DFT results

CaScZn$_4$ (F$\bar{4}$3m), on the lattice of CaYZn4
functional: hybrid DFT (HSE06)
N(E) within ~0.2 eV of E$_F$: 0.371 states/eV per atom

BaCF (C2/m)
functional: DFT (PBEsol)
remark: without LO-TO splitting
highest phonon wavenumber at q = 0 (without LO–TO splitting): 1867 cm^-1